Computed values

Within DFT-HSE06, an O vacancy with 2 N in place of 2 O beside it near the interface of orthorhombic HfO2(100) on amorphous SiO2 (0.7 Å into the orthorhombic HfO2 from interface 1) (remark: one site in one model; a metastable level; the defect moves or rebonds away from this site; includes a wider rearrangement of the stack; this method missed its lab check) is found to have a transition level above valence band of orthorhombic HfO2 (0/-1) of 5.66 eV and a transition level above valence band of orthorhombic HfO2 (-1/-2) of 5.18 eV.